First-principles data

compound	symmetry	system	method	remark	3D percolation barrier for vacancy-mediated O migration [eV]
Ca3V5O12	Ia-3d	-	r²SCAN (on a learned potential's structures, which DFT didn't relax again where its forces were small, with any size correction from that potential's own relaxations)	-	0.70
Y2FeSbO7	Imma	-	r²SCAN (on a learned potential's structures, which DFT didn't relax again where its forces were small, with any size correction from that potential's own relaxations)	-	2.25
M-NdTaO4	-	-	r²SCAN (on a learned potential's structures, which DFT didn't relax again where its forces were small, with any size correction from that potential's own relaxations)	here with no correction for the supercell's size	0.94
Ba6ZrO8	Fm-3m	ion: O, by: vacancy, directions: 3	r²SCAN (on a learned potential's structures, which DFT didn't relax again where its forces were small, with any size correction from that potential's own relaxations)	-	0.93
Ca2SnO4	Pbam	-	r²SCAN (on a learned potential's structures, which DFT didn't relax again where its forces were small, with any size correction from that potential's own relaxations)	-	1.30
Al2MoO6	P4_2/mnm	-	r²SCAN (on a learned potential's structures, which DFT didn't relax again where its forces were small, with any size correction from that potential's own relaxations)	-	1.61
SrTi2O5	Cmcm	-	r²SCAN (on a learned potential's structures, which DFT didn't relax again where its forces were small, with any size correction from that potential's own relaxations)	here with no correction for the supercell's size	1.55